Simulation summary

When the second transition state (TS2) of Si–Ge bond oxidation by H$_2$O$_2$ in water, Si(GeH$_3$)(OH)$_2$–GeH$_3$ SiGe model cluster (6 further explicit waters, etchant at 1 mol/L, multistep oxidation; at this point: Ge-O forms, Si-Ge breaks, O-O breaks and 2 H transfers) is calculated with B3LYP-D4/C-PCM, the Si–Ge_LG distance (LG: leaving group) is 2.509 angstrom and the abs(ν$_{imag}$) is 449 cm⁻¹.

When the second intermediate of Si–Ge bond scission in SiH$_3$–GeH$_3$ (SiGe cluster model) by OH⁻ plus N(CH$_3$)$_4$⁺ in aqueous solution (3 further explicit waters, etchant at 1 mol/L, its parts already together, associative path; at this point: with the bond broken and a new group on the center) is calculated with B3LYP-D4/C-PCM, the Si–Ge_LG distance (LG: leaving group) is 7.591 angstrom, the internuclear separation R(Si–O) of the new bond is 1.651 angstrom and the angle between the newly formed bond and the leaving-group bond is 35 deg.

We ran B3LYP-D4/C-PCM on intermediate 2 of the SiH$_2$(GeH$_3$)-GeH$_3$ + HF$_2$⁻ reaction in water (Si–Ge scission, cluster model of SiGe) (no further explicit waters, etchant at 1 mol/L, associative path; at this point: with the bond broken and a new group on the center) and found that its Si–Ge_LG distance (LG: leaving group) is 3.812 angstrom, its internuclear separation R(Si–F) of the new bond is 1.660 angstrom and its angle between the newly formed bond and the leaving-group bond is 172 deg.

We ran B3LYP-D4/C-PCM on the third transition state in the aqueous oxidation of the Si-Ge bond of SiF3-Ge(SiH3)3 (a cluster model of SiGe) by peracetic acid (3 further explicit waters, etchant at 1 mol/L, multistep oxidation; at this point: Ge-O forms, Si-Ge breaks and O-O breaks) and found that its Si–Ge_LG distance (LG: leaving group) is 2.476 angstrom and its abs(ν$_{imag}$) is 447 cm⁻¹.

When the fourth transition state for breaking the Si-Ge bond of SiF$_3$-Ge(GeH$_3$)$_3$ by OH⁻ in water, with SiF$_3$-Ge(GeH$_3$)$_3$ as a cluster model of SiGe (3 further explicit waters, etchant at 1 mol/L, associative path; at this point: H transfer) is calculated with B3LYP-D4/C-PCM, the Si–Ge_LG distance (LG: leaving group) is 4.336 angstrom and the abs(ν$_{imag}$) is 292 cm⁻¹.

When the second transition state in the aqueous oxidation of the Si-Ge bond of SiH(GeH3)(OH)-GeH3 (a cluster model of SiGe) by peracetic acid with HF (3 further explicit waters, etchant at 1 mol/L, its parts already together, multistep oxidation; at this point: Ge-O forms, Si-Ge breaks, O-O breaks and 2 H transfers) is calculated with B3LYP-D4/C-PCM, the Si–Ge_LG distance (LG: leaving group) is 2.483 angstrom and the abs(ν$_{imag}$) is 414 cm⁻¹.

We ran B3LYP-D4/C-PCM on intermediate II of the aqueous-phase, NH$_3$-assisted hydrolysis of Si–Ge in SiH$_2$(OH)–GeH$_3$ (SiGe cluster) (3 further explicit waters, etchant at 1 mol/L, associative path; at this point: with the bond broken and a new group on the center) and found that its Si–Ge_LG distance (LG: leaving group) is 4.207 angstrom.

We ran B3LYP-D4/C-PCM on the fifth transition state in the aqueous cleavage of the Si-Ge bond of SiF3-Ge(GeH3)3 (a cluster model of SiGe) by F⁻ (3 further explicit waters, etchant at 1 mol/L, associative path; at this point: H transfer) and found that its Si–Ge_LG distance (LG: leaving group) is 4.648 angstrom and its abs(ν$_{imag}$) is 1250 cm⁻¹.

When the second transition state in the aqueous oxidation of the Si-Ge bond of Si(GeH3)(OH)F-GeH3 (a cluster model of SiGe) by H2O2 (3 further explicit waters, etchant at 1 mol/L, multistep oxidation; at this point: Ge-O forms, Si-Ge breaks, O-O breaks and H transfer) is calculated with B3LYP-D4/C-PCM, the Si–Ge_LG distance (LG: leaving group) is 2.503 angstrom and the abs(ν$_{imag}$) is 492 cm⁻¹.

When the first saddle point along the reaction coordinate for Si–Ge cleavage by OH⁻ in water (SiGe modeled as a SiH$_2$(GeH$_3$)-GeH$_3$ cluster) (2 further explicit waters, etchant at 1 mol/L, associative path; at this point: Si-O forms) is calculated with B3LYP-D4/C-PCM, the Si–Ge_LG distance (LG: leaving group) is 2.381 angstrom, the abs(ν$_{imag}$) is 106 cm⁻¹, the bond-forming Si–O distance is 2.409 angstrom and the entering group–reaction centre–leaving group angle is 81 deg.